Calculated properties

formula, symmetry, system, method, result
BaSrAuBi, "F-43m, #216", -, r2SCAN and r2SCAN+rVV10, electronic permittivity 19.0; ionic permittivity 11.1; refractive index 4.36; birefringence 0.000; reflectance below the gap 0.393; electronic polarisability 27.2 Å³ per formula unit
Y4MgV3O12, P-1, -, r2SCAN+U and HSE06, highest polar longitudinal frequency 736 cm-1
CaGa2As2, R-3m, holes, HSE06 + spin-orbit coupling, Seebeck coefficient at 600 K (doping 1e+18 per cm³) 301 μV/K; Seebeck coefficient at 600 K (doping 1e+19 per cm³) 179 μV/K; Seebeck coefficient at 600 K (doping 1e+20 per cm³) 64 μV/K
Cs2Cu3HfF12, "R-3m, #166", -, DFT-r2SCAN, net magnetic moment 0.1 μB per atom
holmium dititanate pyrochlore, -, -, DFT-HSE06, electronic permittivity 4.88; refractive index 2.21; birefringence 0.000; reflectance below the gap 0.142; electronic polarisability 17.1 Å³ per formula unit
cubic lutetium digermanate, -, -, DFT-r2SCAN, mean on site force constant (Lu) 233 N/m; mean on site force constant (Ge) 421 N/m; mean on site force constant (O) 250 N/m
Na3RuO4, "C2/m, #12", T = 300 K, DFT-r2SCAN, lattice thermal conductivity 2.2 W/(m K); isotopically pure lattice thermal conductivity 2.2 W/(m K); lattice thermal conductivity in 100 nm grains 1.8 W/(m K); lattice thermal diffusivity 0.75 mm²/s; isochoric heat capacity 2.85 MJ/(m³ K); heat capacity weighted anharmonic linewidth percent of frequency 3.5
CdAlSbTe, "R3m, #160", -, r2SCAN+rVV10, energy above hull 15 meV/atom; cohesive energy 2.96 eV/atom; density 5.11 g/cm³; formation energy with spin-orbit coupling -0.358 eV/atom